{"compound": "rhombohedral La2ZnPtO6", "space_group": "R-3, rhombohedral", "method": "HSE06 hybrid DFT", "V/N [Å³ per atom]": 12.5}
{"compound": "beta-dichromium nitride", "space_group": "P-31m, trigonal", "method": "SCAN", "D(E) averaged from about 0.4 eV below to about 0.4 eV above EF [states/eV per atom]": 1.027}